Calculations on an O atom (bonded to 2 Ga and 1 Zn; 3.67 Å from the defect) at an O vacancy holding one H (charge -1; as H on metal; the missing O was bonded to 1 In, 2 Ga and 1 Zn; nearest metals Ga at 1.8 Å, In at 2.0 Å, In at 2.2 Å, Zn at 2.5 Å and In at 3.2 Å) in amorphous multicomponent oxide with In, Ga and Zn cations in a mole ratio of 1:2:1 with DFT-r2SCAN (remark: such values missed their lab check; a learned potential made the glass; the structure isn't a minimum in HSE06; metals trap two of the electrons, and in HSE06 such forms are almost never as stable as charge +1) yield a quadrupole coupling C_Q of ¹⁷O of 4.65 MHz and a field-gradient asymmetry η of 0.78.
Calculations on an O atom (bonded to 1 In, 1 Ga and 1 Zn; to 2 In, 1 Ga and 1 Zn without the defect; 2.34 Å from the defect) at an O vacancy holding one H (charge +1; as H on metal; the missing O was bonded to 1 In, 1 Ga and 2 Zn; nearest metals Ga at 1.9 Å, In at 2.3 Å, Zn at 2.6 Å, Zn at 3.1 Å and In at 3.6 Å) in amorphous InGaZnO4 with LAK on r²SCAN geometries (remark: such values missed their lab check; a learned potential made the glass; includes a lasting rearrangement of the glass) yield a quadrupole coupling C_Q of ¹⁷O of 5.32 MHz.
Calculations on an O atom (bonded to 2 In, 1 Ga and 1 Zn; 3.55 Å from the defect) at interstitial H (charge -1; as a hydroxyl; nearest metals Zn at 2.3 Å, Zn at 2.5 Å, In at 2.8 Å, In at 2.8 Å and Zn at 2.9 Å) in amorphous multicomponent oxide with In, Ga and Zn cations in a mole ratio of 3:1:2 with LAK on r²SCAN geometries (remark: such values missed their lab check; a learned potential made the glass; it may ionize in a larger cell; metals trap two of the electrons, and in HSE06 such forms are almost never as stable as charge +1) yield a quadrupole coupling C_Q of ¹⁷O of 2.25 MHz.
Calculations on an O atom (bonded to 2 Ga and 1 Zn at 1.80 to 1.97 Å) in amorphous Ga-Zn-O with Ga:Zn = 1:5 (melt-quench model no. 1, without defects) with LAK on r²SCAN geometries (remark: such values missed their lab check; a learned potential made the glass) yield a quadrupole coupling C_Q of ¹⁷O of 5.06 MHz.
With HSE06 on r²SCAN geometries, we obtain for an O atom (bonded to 1 Ga and 2 Zn; 3.02 Å from the defect) at an O vacancy holding one H (charge +1; as H on metal; the missing O was bonded to 1 Ga and 2 Zn; nearest metals Ga at 1.9 Å, Zn at 2.0 Å, Zn at 2.3 Å, In at 3.0 Å and Ga at 3.4 Å) in amorphous multicomponent oxide with In, Ga and Zn cations in a mole ratio of 5:1:3 (remark: such values missed their lab check; a learned potential made the glass) a quadrupole coupling C_Q of ¹⁷O of 5.60 MHz.
Calculations on an O atom (bonded to 3 In at 2.07 to 2.11 Å) in amorphous multicomponent oxide with In, Ga and Zn cations in a mole ratio of 2:2:1 (melt-quench model no. 6, without defects) with r²SCAN with semicore states (remark: such values missed their lab check; a learned potential made the glass) yield a quadrupole coupling C_Q of ¹⁷O of 5.15 MHz.
With LAK on r²SCAN geometries, we obtain for an O atom (bonded to 1 In, 1 Ga and 1 Zn; 1.82 Å from the defect) at an O vacancy holding two H (charge +2; as one H on metal and a hydroxyl; the missing O was bonded to 1 In, 1 Ga and 2 Zn; nearest metals Zn at 1.8 Å, Zn at 2.0 Å, Ga at 2.2 Å, In at 2.9 Å and Zn at 3.3 Å) in amorphous In-Ga-Zn oxide (In:Ga:Zn = 2:1:2) (remark: such values missed their lab check; a learned potential made the glass) a quadrupole coupling C_Q of ¹⁷O of 3.45 MHz.
With LAK on r²SCAN geometries, we obtain for an O atom (bonded to 3 In and 1 Zn; 3.80 Å from the defect) at interstitial H (charge -1; as H on metal; nearest metals Zn at 1.7 Å, In at 2.0 Å, Ga at 2.7 Å, In at 3.2 Å and In at 3.3 Å) in amorphous multicomponent oxide with In, Ga and Zn cations in a mole ratio of 2:1:1 (remark: such values missed their lab check; a learned potential made the glass; usually not the lowest form at this charge) a quadrupole coupling C_Q of ¹⁷O of -2.27 MHz.